Computed values

crystal, space group, system, theory, result
CoAgSn4, P4/mmm, on the lattice of CoCuSn4, TPSS, density of electronic states g(E) within roughly 0.2 eV on either side of the Fermi level 0.435 states/eV per atom
AgLaYAl, F-43m, same cell size and shape as MgLaYAl, MS1, density of electronic states g(E) within roughly 0.2 eV on either side of the Fermi level 0.837 states/eV per atom; average Fermi velocity 2.588 10⁵ m/s
SrAlSi, P4/nmm, same cell size and shape as CaAlSi, GGA-PBEsol, density of electronic states g(E) within roughly 0.2 eV on either side of the Fermi level 0.680 states/eV per atom; isotropically averaged Drude plasma energy 4.074 eV; unscreened plasma energy in the basal plane 4.470 eV; intraband plasma frequency ω_p (E ∥ c) 3.134 eV; direction-averaged ρλ 13.65 10⁻¹⁶ Ω m²; basal-plane resistivity scaling figure of merit (ρ_0λ) 11.67 10⁻¹⁶ Ω m²
Ag2CdGeTe3Se, Cm, -, MACE-MPA-0 (machine-learned potential), incompressibility 35 GPa